First-principles data

* NbSi2 in P6222, no. 180, Si–vacancy pair on the Nb sublattice: RPBE (remark: the same calculation in r2SCAN missed its lab check on diffusion in compounds; a lower path may exist) in-plane migration energy Em (⊥ c) 4.22 eV, basal-plane diffusion activation energy Q, E_f + Em, stoichiometric composition at 300 °C 9.19 eV, basal-plane migration barrier relative to the lowest metastable state on the path 4.08 eV, Em along c 3.82 eV, c-axis diffusion activation energy Q, E_f + Em, stoichiometric composition at 300 °C 8.79 eV